Calculated properties

Compound	System	Theory	Remark	Result
a 2-atom Al cluster on β-Si3N4(10-10) with 4.5 NH2 and 4.5 NH per nm²	lowest form found, unreacted with the surface	rev-vdW-DF2	the same calculation in r2SCAN+rVV10 missed its lab check	per-atom energy with the bulk metal as zero 1.72 eV; cohesive energy per atom of the adsorbed cluster, including its bonding to the surface, vs. free atoms (positive = bound) 1.63 eV
3-atom Mg cluster on H-covered Si(100)-(2×1), each dimer atom bearing one H	lowest-energy structure found, unreacted with the surface	rev-vdW-DF2	the same calculation in r2SCAN+rVV10 missed its lab check	per-atom energy with the bulk metal as zero 0.97 eV; cohesive energy per atom of the adsorbed cluster, including its bonding to the surface, vs. free atoms (positive = bound) 0.40 eV
Nb_5 on a bare (110)-oriented rutile TiO₂ substrate	lowest-energy structure found, unreacted with the surface	DFT-PBEsol	the same calculation in r2SCAN+rVV10 missed its lab check; rests on an intact structure that is metastable against reacting with the surface; depends on the slab's thickness	per-atom energy with the bulk metal as zero 1.27 eV; energy to split into supported clusters of 3 and 2 atoms 2.29 eV